DFT results

Formula  Space group  System  Method  Computed band gap [eV]  expt.
Ga$_{2}$In$_{2}$Se$_{3}$Te  P3m1  +2.4% shear strain between [11-20] and [0001]  PBE+D3(BJ)  0.00  -
zinc-blende ZnSe  -  -3% biaxial strain in the (001) plane  HSE06@PBE  2.14  unstrained ZnSe (cubic, F-43m): band gap = 2.67 eV (300 K)
In2As4N3Sb3  P3m1  -  rVV10  0.00  -
ZrHfCaBaO$_{6}$  I-4  -0.5% biaxial strain in the (100) plane  PBE0@PBE  6.42  -